First-principles data

PBE0-D3(BJ) on r2SCAN+rVV10 geometries predicts that the reaction Al-N + H2 → Al-H + H-N of one molecule with one Al-N bond in Al3O3N (amorphous) (attack at Al with 1 O and 3 N nearest neighbors, breaking a typical 1.89 Å bond to N, which has 4 Al neighbors and bond angles of 82°, 88° and 114° with that bond) (remark: barely checked against measurements; a learned potential made the glass; other bonds change too; probably about 0.2 eV too low, to judge by coupled cluster on molecules; the search is unsure in glasses with a metal; the attacked bond doesn't fully break) has an ETS (vs. free gas + empty glass) of 2.77 eV and an ETS − E(lowest state of the molecule beside the bond) of 0.84 eV.

rev-vdW-DF2 gives adsorbed Cu(cyclo-CCHCHCHCH) on the (111) facet of copper (remark: an adsorbate's ring lies on the surface, and has nearly left its metal) a net charge of the adsorbed species by Bader analysis of -0.34 e, a work function change upon adsorption at one adsorbate per 0.9 nm² of -0.58 eV and a maximum harmonic vibrational wavenumber of the adsorbate of 3108 cm-1.

r2SCAN meta-GGA gives vacancy-mediated calcium diffusion in hexagonal WC [P-6m2, No. 187] (substitutional on the W site, paired with a W vacancy, chemical potentials limited by the elemental phases or spontaneous vacancy formation, competing compounds neglected) (remark: this method missed its lab check; may not be converged with the cell's size; diffusion in real samples may be far faster) a Q with thermal equilibrium vacancies (W-rich limit) of 9.38 eV and a Q with thermal equilibrium vacancies (C-rich limit) of 8.92 eV.

r2SCAN molecular dynamics gives the recoil ejection of Hf(OH) from the surface of non-crystalline HfO2 carrying OH at 6.7 nm⁻² (one trajectory at 0 K in a 1.19 nm² cell, Hf(OH) recoiling as a unit along the outward normal with 14.71 eV, with 6 Hf-O bonds to the surface and Hf 2.22 Å under the highest atom, departing fragment: kicked atoms with clinging ligands, less any broken away) (remark: may be off, as the trajectory didn't conserve energy well; a learned potential made the glass) a μ of the departing fragment within its integration spheres at 146.52 fs of 0.00 Bohr magnetons, a μ of the departing fragment within its integration spheres at 181.93 fs of 0.00 Bohr magnetons, a μ of the departing fragment within its integration spheres at 214.24 fs of 0.00 Bohr magnetons and a μ of the departing fragment within its integration spheres at 248.78 fs of 0.00 Bohr magnetons.

PBEsol ΔSCF on r2SCAN+rVV10 geometries predicts that an F atom (in F6Mo; bonded to Mo; accepting an H bond from O; one of 5 alike) of reacted MoF6 (split into F5Mo (on Ge) and F (on Si)) on Si0.5Ge0.5(100) with all dimers as OH–Si–Ge–H, alternating in orientation along the row (coverage = 0.82/nm2) (remark: its lab check passed, but had no case like this; one random arrangement of the alloy; other products may be lower; less sure, as electrons probably drifted into a level that the hole pulls down) has a binding energy Eb of the fluorine 1s level with respect to the vacuum level of the surface without adsorbates (calibrated to one measured line) of 688.85 eV.

r2SCAN meta-GGA gives a Zn atom (bonded to 4 O; 3.51 Å from the defect) at interstitial H (charge +1; as a hydroxyl; nearest metals Zn at 2.2 Å, Zn at 2.4 Å, Zn at 2.4 Å, Zn at 2.7 Å and In at 2.7 Å) in a-InZnO (In:Zn = 1:5) (remark: not checked against measurements; a learned potential made the glass; includes a lasting rearrangement of the glass; without the cell's charged background, about 0.2 eV higher per unit of positive charge; with the core hole its sign may differ) a ΔEB(Zn 1s, initial state) with respect to the pristine-film Zn average of -0.01 eV and a Zn 1s binding energy shift in the initial-state approximation, relative to the same atom without the defect of 0.03 eV.

RPBE on r2SCAN+rVV10 geometries gives Ca single atom on a free-standing 1H-WSe2 monolayer with a single O-for-Se substitution in the top Se layer (remark: the same calculation in r2SCAN+rVV10 missed its lab check) a binding energy at the most stable site, relative to the free atom (positive = bound) of 0.85 eV, an energy at the top of the pass-through barrier, relative to the atom far from the sheet of 3.63 eV, an energy relative to an adatom on the pristine sheet at its deepest site of -0.80 eV and an energy of the penetration transition state referenced to the adatom on the pristine sheet of 3.69 eV.

RPBE on rescaled r2SCAN geometries predicts that a suspended (001)-oriented film, 1.23 nm in thickness, of orthorhombic PdSi [Pnma, No. 62] (16 atomic planes, both surfaces ending in Si 0.73 Å above the adjacent Pd plane as cut) (remark: not checked against measurements) has an energy per atom relative to the bulk crystal at 0 K of 0.207 eV/atom and a (E − E_bulk)/A at 0 K (A the nominal surface area) of 1.35 J m⁻².